Task: estimate the MACE-MPA-0 (machine-learned potential) result for Mn2SSe (I41/amd) (remark: not the ground state).
Answer: lowest ω_opt(Γ) (< 0 if imaginary) 70.66 cm-1

Q: What does DFT-PBEsol give for PtPd₃Te₂Se₆ (P1, triclinic)?
A: The volume is 20.5 A^3/atom.